(2×1) phase of H-covered Si(001), reaction AsH3(g) + H* → AsH2* + H2(g) (exchange with a surface group; the two bonds swap partners) at a surface Ge atom next to Si, in-plane supercell area 2.36 nm²; r2SCAN+rVV10 (remark: not checked against measurements); precursor-state adsorption energy before reaction (negative = bound) -0.18 eV; energy change on going from the separated reactants to the separated products -0.49 eV; product-complex energy relative to the separated reactants (products adsorbed, not yet desorbed) -0.51 eV; product desorption energy 0.02 eV
hydrogen-terminated Si(111) surface, reaction Si2H6(g) + H* → SiH3* + SiH4(g) (exchange with a surface group; the molecule's Si atom gives one of its own H atoms to the leaving group, and takes the surface's) at a surface Si atom, in-plane supercell area 1.15 nm²; ωB97M-V//r2SCAN+rVV10 with a CCSD(T) cluster correction (remark: not checked against measurements); precursor-state adsorption energy before reaction (negative = bound) -0.26 eV; energy change on going from the separated reactants to the separated products -0.37 eV; product-complex energy relative to the separated reactants (products adsorbed, not yet desorbed) -0.53 eV; product desorption energy 0.16 eV
otherwise H-saturated Ge(001)(2×1), reaction PH2C(CH3)3(g) → PHC(CH3)3* + H* (dissociative adsorption) at the two atoms of one dimer (bare Ge and bare Ge), in-plane supercell area 2.56 nm²; HSE06-D3(BJ)//r2SCAN+rVV10 (remark: not checked against measurements); precursor-state adsorption energy before reaction (negative = bound) -1.66 eV; reaction energy with the separated reactants as the zero of energy, to the product -2.03 eV
Cl-covered Si0.75Ge0.25(001)-2×1, strained to the lattice of Si (−1.0%), reaction H(g) + Cl* → HCl(g) (abstraction by a radical) at a surface Si atom, 2.36 nm² cell; rev-vdW-DF2//r2SCAN+rVV10 (remark: not checked against measurements; one random arrangement of the alloy); precursor-state adsorption energy before reaction (negative = bound) -0.07 eV; energy change on going from the separated reactants to the separated products -0.50 eV; product-complex energy relative to the separated reactants (products adsorbed, not yet desorbed) -0.78 eV; product desorption energy 0.28 eV
non-crystalline Si3N4 with surface concentrations [NH2] = 4.3 nm⁻² and [NH] = 4.3 nm⁻², etch step (*N)2(*NH)SiF + H2O(g) → (*N)(*NH)SiF(OH) + *NH (H2O breaking the Si-N back bond (to *N)), cleavage of the 1.82 Å bond of the Si initially coordinated by F at 1.61 Å and N at 1.70, 1.78 and 1.82 Å, cell area 1.16 nm²; r2SCAN+rVV10 (remark: not checked against measurements; one patch of a glass that a learned potential made; one site of one small amorphous model; the surface is metastable, as it has a lower form); adsorption energy of the pre-reaction complex (negative if exothermic) -0.74 eV
α-cristobalite SiO2(101) with 4.9 single silanols per nm², reaction O-SiH3* + H2O → O-SiH2(OH)* + H2 (co-reactant's ligand exchange; following O-H* + SiH3(NiPr2) → O-SiH3* + HNiPr2; the grafted Si is bonded to one O of the surface), 1.63 nm² cell; rev-vdW-DF2//r2SCAN+rVV10 (remark: not checked against measurements); precursor-state adsorption energy before reaction (negative = bound) -0.66 eV; energy change on going from the separated reactants to the separated products -1.27 eV; overall reaction energy at the best site found, separated reactants to separated products -1.34 eV; product-complex energy relative to the separated reactants (products adsorbed, not yet desorbed) -1.36 eV; product desorption energy 0.09 eV
aminated m-HfO2(001) (3.8 bridging NH2/nm², 3.8 bridging OH/nm²), etch step *Hf + *NH2 + HF(g) → *Hf-F + NH3(g) (HF turning NH2 into NH3), 1.06 nm² slab cell; ωB97M-V//r2SCAN+rVV10 (remark: not checked against measurements; the surface is metastable, as it has a lower form); adsorption energy of the unreacted molecule (negative = exothermic) -0.37 eV; energy change of reaction, separated reactants to products after desorption -0.22 eV; lowest reaction energy found among the sites, separated reactants to separated products -1.06 eV; final-state energy before desorption, relative to the separated reactants -1.48 eV
hydroxylated wurtzite ZnO(0001) with 5.6 bridging OH/nm², reaction O-H* + SnMe(NMe2)3 → O-SnMe(NMe2)2* + HNMe2 (first ligand exchange), in-plane supercell area 1.08 nm²; rev-vdW-DF2//r2SCAN+rVV10 (remark: not checked against measurements; the polar slab has an unscreened field); precursor-state adsorption energy before reaction (negative = bound) -1.62 eV; energy change on going from the separated reactants to the separated products -1.41 eV; product-complex energy relative to the separated reactants (products adsorbed, not yet desorbed) -1.82 eV; product desorption energy 0.41 eV